Computed values

DFT-PBEsol gives LaScTaNbO₈ (space group Cm, No. 8) a mean interatomic distance between tantalum and its 6 nearest neighbouring atoms of 1.989 angstrom and a mean interatomic distance between niobium and its 6 nearest neighbouring atoms of 1.990 angstrom.
rev-vdW-DF2 predicts that MnSnCl₆ (space group R3, No. 146) has a lattice constant a of 6.322 angstrom, a cell length c of 17.51 angstrom, a mass density of 3.175 g/cm^3, a mean nearest-neighbour (NN) spacing of 2.480 angstrom and an avg. interlayer spacing of 5.837 angstrom.
DFT-PBEsol predicts that the neutral Pt_Fe defect (site 3 of 6) in Fe₉CoPt₂ (space group P2/m, No. 10) (pure-element reservoirs, 24-atom supercell) has a formation energy E_f of 0.0 eV.
PBEsol+D3(BJ) gives GaAl₅P₆ (space group Pm, No. 6) a calculated maximum gap around the Fermi energy of 1.404 eV and a calculated energy gap between occupied and unoccupied states of 1.404 eV.
DFT-PBE predicts that a (100) slab of NiCu₅ (space group C2/m, No. 12) (11.4 Å thick) has a γ_surf of 1.6 J m⁻².
RPBE predicts that Sr₂PbTiO₆ (space group I4/m, No. 87) (remark: doubtful: it includes the strain energy of another functional's geometry) has an E_f of -2.2 eV/atom.
DFT-PBE predicts that the In_Zr defect in cubic perovskite SrZrO₃ (1 of 8 replaced) has a calculated maximum gap around the Fermi energy of 3.431 eV and a calculated energy gap between occupied and unoccupied states of 0.000 eV.
DFT-PBE gives As substituting for Si in Ge3Si (space group P3m1) (1 in 9) an energy of substitution of 0.3 eV.
DFT-PBE gives the Al_Ge defect (4-fold site) in gamma-Ge₃N₄ (space group Fd-3m, No. 227) (1 of 12 replaced) an energy of substitution of -1.1 eV.
DFT-PBE predicts that a 2D form of Hf₂ZrSeS₅ has a valence band maximum below the vacuum level of 6.4 eV.
In experiments on Se (P3121), the band gap is 1.75 eV (300 K). DFT-PBE predicts that Se (space group P3₁21, No. 152) has a calculated maximum gap around the Fermi energy of 0.421 eV and a calculated energy gap between occupied and unoccupied states of 0.421 eV.
DFT (r2SCAN) gives the neutral V_Ti defect in TiHfCN (space group R3m, No. 160) (pure-element reservoirs, 28-atom supercell) a formation energy E_f of 5.4 eV.
LAK predicts that a (11-20) slab of AlGaO₃ (space group R3c, No. 161) (9.8 Å thick) (remark: doubtful: it includes the strain energy of another functional's geometry) has a γ_surf of 1.9 J m⁻².
EAM (force field) predicts that a (10-10) slab of MgAg (space group R-3m, No. 166) (4.3 Å thick) has a γ_surf of 0.7 J m⁻².
PBE+D3(BJ) predicts that ordered W₀.₅Mo₀.₅S₀.₅Se₁.₅ (space group Pmn2₁, No. 31) has a lattice constant a of 3.245 angstrom, a cell parameter along the b axis of 5.620 angstrom, a cell length c of 12.63 angstrom, a mass density of 7.912 g/cm^3, a mean nearest-neighbour (NN) spacing of 2.467 angstrom and an avg. interlayer spacing of 6.314 angstrom.
DFT-PBEsol predicts that KAgAlF₅ (space group Pmmm, No. 47) has an E_f of -2.7 eV/atom.